Computed values

According to PBEsol, Cd incorporated on the Pd sublattice (next to 2 Fe, 2 Mn, 6 Ni and 2 Pd) in FeMnNi$_4$Pd$_2$ [Pmm2] (on 1 of 8 sublattice sites) has a cell parameter a of 3.639 Å, a lattice parameter b of 3.634 Å, a unit cell dimension c of 7.282 Å, an average of the 12 shortest interatomic distances from the doping site of 2.646 Å and a ΔV$_{atom}$/V$_{atom}$ of 0.937 %. According to PBEsol, Pb incorporated on the Ta sublattice in M-type GdO$_4$Ta [C2/c] (on 1 of 4 sublattice sites) has a cell parameter a of 7.132 Å, a lattice parameter b of 11.04 Å, a unit cell dimension c of 5.154 Å, an average of the 4 shortest interatomic distances from the doping site of 2.089 Å and a ΔV$_{atom}$/V$_{atom}$ of 2.126 %.